Task: estimate the r2SCAN result for Sc3PdGa in Cmcm, orthorhombic.
Answer: electrons per atom (filled shells, Ga 4p) 2.8 and band centre from the Fermi level (filled shells, Ga 4p) -2.31 eV

Task: estimate the r²SCAN+rVV10 shifted to the HSE06 gap result for Ba3Sn2O7 in Cmmm, orthorhombic.
Answer: refractive index at long wavelengths 1.98, electronic permittivity 3.91, refractive index at 589 nm 2.02, birefringence at long wavelengths 0.008, birefringence at 589 nm 0.009 and Abbe number 33

Q: What does r2SCAN give for η-Mo4Co2C?
A: The mean Bader charge (Mo) is 0.63 e, the mean Bader charge (Co) is -0.45 e and the mean Bader charge (C) is -1.62 e.

Q: What does r2SCAN give for Y2IrGa in P2_1/m, monoclinic?
A: The shear modulus is 21.4 GPa, the Young's modulus is 59.3 GPa, the Poisson ratio is 0.39, the density is 8.10 g/cm³, the hydrostatic bulk modulus is 83.9 GPa and the universal anisotropy index is 1.4.

Q: What does r²SCAN + spin-orbit coupling give for brownmillerite Sr2In2O5 in Ima2?
A: The valence spin splitting is 0.00 meV and the conduction spin splitting is 0.00 meV.

Q: What does r2SCAN give for Rb2MgH2F2 in I4/mmm, tetragonal?
A: The electron mass (in the ab plane) is 0.53 m_e and the electron mass (along c) is 0.46 m_e.

Task: estimate the r2SCAN result for Al2GeO4(OH)2 in C2/c, monoclinic.
Answer: elastic constant (C46) -11.6 GPa

Q: What does r2SCAN give for La6RhIr in P-31c, trigonal?
A: The unscreened plasma energy of free electrons is 2.14 eV, the least unscreened plasma energy over polarisations is 1.77 eV, the lowest plasmon is 10.09 eV, the plasmonic quality −ε1/ε2 at 633 nm is 0.36, the sunlight absorbed by an opaque piece is 41 % and the daylight through a 10 nm film is 31 %.

Q: What does r2SCAN give for Ni14CuSn in Amm2?
A: The nearest neighbours (Ni–Ni) is 2.43 Å, the nearest neighbours (Ni–Cu) is 2.49 Å and the nearest neighbours (Ni–Sn) is 2.50 Å.

Q: What does HSE06 give for SmScGe2O7 in C2 (remark: 4f levels left out)?
A: The calculated band gap is 5.78 eV.

Task: estimate the r2SCAN result for Cr2NiRh2 in C2/m, monoclinic.
Answer: interband ε2 (0.5 eV) 114, interband ε2 (0.75 eV) 87, interband ε2 (1 eV) 76, interband ε2 (1.25 eV) 66, interband ε2 (1.5 eV) 60 and interband ε2 (2 eV) 38

Q: What does r2SCAN give for Pd2CuSi4 in R-3m, rhombohedral?
A: The colour CIELAB (L*) is 78, the colour CIELAB (a*) is 3, the colour CIELAB (b*) is 2 and the colour CIELAB (C*) is 3.

Q: What does r2SCAN give for CuAgZn in P4/nmm, tetragonal?
A: The resistivity times mean free path along worst axis is 11.1 ×10⁻¹⁶ Ω m².

Task: estimate the r²SCAN+rVV10 result for C18H16ClN3O2 in P-1, triclinic.
Answer: calculated band gap 3.11 eV

Task: estimate the r²SCAN+rVV10 result for C11H15ClN2O3S in P-1, triclinic.
Answer: hole mass (at 15° from a) 16 m_e

Task: estimate the r2SCAN result for LaAl2Si2 in P-3m1.
Answer: energy of formation -0.46 eV per atom